## Cs2RuBr6 (space group I4/mmm)
HSE results
calculated minimum direct band gap: 1.71 eV

## SrSnBr4 (space group P2/m)
r²SCAN+rVV10 results
calculated minimum direct band gap: 3.12 eV
calculated energy gap including spin-orbit interaction: 2.76 eV

## Cs2ScF5 (space group P4/mmm)
HSE results
calculated minimum direct band gap: 8.41 eV
calculated energy gap including spin-orbit interaction: 8.30 eV

## Sr2MnSb2 (space group Pnma)
HSE results
calculated minimum direct band gap: 1.45 eV
calculated energy gap including spin-orbit interaction: 1.31 eV

## Cs2S3 (space group Cmc2_1)
HSE results
calculated minimum direct band gap: 2.48 eV
calculated energy gap including spin-orbit interaction: 2.41 eV

## K2TlNbO4 (space group Fmm2)
HSE results
calculated minimum direct band gap: 4.44 eV
calculated energy gap including spin-orbit interaction: 3.69 eV
calculated minimum vertical band gap in the presence of SOC: 4.16 eV

## Rb2NaLuCl6 (space group Fm-3m)
HSE results
calculated minimum direct band gap: 6.57 eV
calculated energy gap including spin-orbit interaction: 6.52 eV

## NaCrBr4 (space group C2/m)
HSE results
calculated minimum direct band gap: 2.66 eV

## UP2S7 (space group Fddd)
r²SCAN+rVV10 results
calculated minimum direct band gap: 0.69 eV
calculated energy gap including spin-orbit interaction: 0.53 eV

## BaCo2(P2O7)2 (space group P-1)
HSE results
calculated minimum direct band gap: 2.96 eV

## ordered BBr0.5Cl2.5 (space group Pm)
r²SCAN+rVV10 results
calculated minimum direct band gap: 4.85 eV

## stibioclaudetite (SbAsO3) (space group P2_1/c)
HSE results
calculated minimum direct band gap: 4.59 eV
calculated energy gap including spin-orbit interaction: 4.47 eV
calculated minimum vertical band gap in the presence of SOC: 4.56 eV

## Li5PuO5 (space group C2/m)
HSE results
calculated minimum direct band gap: 3.08 eV

## C16H18 (space group P2_1/c)
r²SCAN+rVV10 results
calculated minimum direct band gap: 4.33 eV

## Cs2UBr5Cl (space group I4mm)
HSE results
calculated minimum direct band gap: 3.12 eV

## C3H4N2S (space group Pbca)
r²SCAN+rVV10 results
calculated minimum direct band gap: 3.44 eV

## CaHg(CO3)2 (space group R-3)
r²SCAN results
calculated minimum direct band gap: 3.38 eV
calculated energy gap including spin-orbit interaction: 2.54 eV

## HgMnBr3 (space group C2/m)
HSE results
calculated minimum direct band gap: 3.24 eV
calculated energy gap including spin-orbit interaction: 3.20 eV

## LiLaBiH (space group P4/nmm)
HSE results
calculated minimum direct band gap: 0.52 eV
calculated energy gap including spin-orbit interaction: 0.12 eV
calculated minimum vertical band gap in the presence of SOC: 0.15 eV

## MnCrTeO6 (space group C2/c)
HSE results
calculated minimum direct band gap: 1.50 eV
calculated energy gap including spin-orbit interaction: 1.41 eV

## MgPu2I6 (space group C2/m)
HSE results
calculated minimum direct band gap: 1.10 eV

## Y5As2O10Br (space group C2/m)
HSE results
calculated minimum direct band gap: 4.26 eV
calculated energy gap including spin-orbit interaction: 4.12 eV

## Rb3Lu(BO3)2 (space group P-3m1)
HSE results
calculated minimum direct band gap: 4.35 eV
calculated energy gap including spin-orbit interaction: 4.35 eV

## CsRbNpO4 (space group I4mm)
r²SCAN+U results
calculated minimum direct band gap: 2.14 eV
calculated energy gap including spin-orbit interaction: 1.41 eV

## SmBi2O4Cl (space group P4/mmm)
HSE results
remark: 4f levels left out
calculated minimum direct band gap: 2.73 eV
calculated energy gap including spin-orbit interaction: 2.16 eV
calculated minimum vertical band gap in the presence of SOC: 2.59 eV

## layered alpha-LiAlO2
HSE results
calculated minimum direct band gap: 8.53 eV
calculated energy gap including spin-orbit interaction: 8.42 eV

## RbBiO2 (space group C2/c)
HSE results
calculated minimum direct band gap: 3.06 eV
calculated energy gap including spin-orbit interaction: 2.99 eV
calculated minimum vertical band gap in the presence of SOC: 2.99 eV

## CsPdRu2O8 (space group C2/m)
HSE results
calculated minimum direct band gap: 1.17 eV

## C5H4Cl2Cu3N3 (space group P2_1/m)
HSE results
calculated minimum direct band gap: 2.12 eV
calculated energy gap including spin-orbit interaction: 2.11 eV

## AlTa4Te6Se2 (space group Imm2)
HSE results
calculated minimum direct band gap: 0.64 eV

## LiBiMo2O8 (space group I-4)
r²SCAN results
calculated minimum direct band gap: 3.26 eV
calculated energy gap including spin-orbit interaction: 2.47 eV

## Cs3SbSe3 (space group P2_13)
r²SCAN+rVV10 results
calculated minimum direct band gap: 2.56 eV
calculated energy gap including spin-orbit interaction: 2.49 eV